| crystal | theory | Mo-O distance in the transition state (breaking bond) [Å] | magnitude of the transition state's imaginary frequency (rigid slab) [cm-1] | net Bader charge on the adsorbate in the transition state [e] | zero-point correction to the forward barrier [eV] |
|---|---|---|---|---|---|
| elementary step MoO<sub>2</sub>Br* + * → MoOBr* + O* on Mo(111) | rev-vdW-DF2 | 3.49 | 66 | -1.96 | -0.02 |
| surface reaction MoON(ads) → MoN(ads) + O(ads) on the Mo/N-terminated (001) plane of β-Mo<sub>2</sub>N | rev-vdW-DF2 | 2.59 | 146 | -1.42 | -0.04 |